Computed values

r2SCAN run on zinc-blende InP (F-43m), Mg on In's site next to O on P's site, charge 0, atom: P with 3 In at 2.53 to 2.56 Å and 1 Mg at 2.57 Å, 2.6 Å from the defect finished: ground-state partial charge on phosphorus from Bader analysis = -1.03 e, Δq_Bader(P) relative to the pristine bulk = -0.21 e
r2SCAN run on GaP, ruthenium replacing gallium (Ru_{Ga}), charge +1, atom: P with 1 Ru at 2.27 Å and 3 Ga at 2.41 Å, 2.3 Å from the defect finished: ground-state partial charge on phosphorus from Bader analysis = -0.57 e, Δq_Bader(P) relative to the pristine bulk = 0.23 e